Calculated properties

r²SCAN run on zincblende GaP, Ge_P center, total magnetization (μB): 1 for q = 0, 0 for q = -1 (remark: depends on the cell's size) finished: mass-weighted displacement ΔQ between the charge states (0/-1) = 0.99 amu^½ Å, largest displacement of an atom between the charge states (0/-1) = 0.05 Å
r²SCAN run on rutile SnO2 [P4_2/mnm], N_O center, total magnetization (μB): 2 for q = +1, 1 for q = 0 (remark: one charge is never the lowest (negative U); one charge would lose its carrier to a band) finished: mass-weighted displacement ΔQ between the charge states (+1/0) = 2.04 amu^½ Å, largest displacement of an atom between the charge states (+1/0) = 0.11 Å